| Formula | Space group | Theory | Volume [Å³ per atom] |
|---|---|---|---|
| B2Ir3Mg | P6222 | r²SCAN | 13 |
| F6InNaNi | P321 | r2SCAN+U | 13 |